Formula  System  Method  ΔBE(Zn 2p3/2) vs. the substrate peak [eV]  Initial-state contribution to the Zn 2p3/2 core-level shift relative to the substrate peak [eV]  Final-state contribution to the Zn 2p3/2 core-level shift relative to the substrate peak [eV]
bare w-ZnO(10-10)  surface Zn atom (bonded to 3 O, and to O of the adsorbate; level with the adsorbate-free surface's top heavy atom) beside intact adsorbed MeOH, adsorbed at a surface density of 0.75 × 10¹⁴ per cm²  r2SCAN ΔSCF on r2SCAN+rVV10 geometries  0.19  -0.02  0.21